Simulation summary

Within DFT (PBEsol), ZrTiAs (#189) is found to have a density of 6.90 g/cc and a D(E_F) of 0.73 per eV per atom.
CsRb3Hg2F4 (#99) was studied in DFT (r2SCAN), where its density equals 5.55 g/cc, its E_compound − E_competing phases equals 51 meV/atom and its cohesive energy (E_coh) equals 2.98 eV atom⁻¹.
Within DFT (r2SCAN), CsTlSn2Te6 (#1) is found to have a density of 4.99 g/cc and a cohesive energy (E_coh) of 2.67 eV atom⁻¹.
Within r2SCAN+rVV10, LaTh2PS4 (#33) is found to have a density of 6.63 g/cc and a cohesive energy (E_coh) of 6.30 eV atom⁻¹.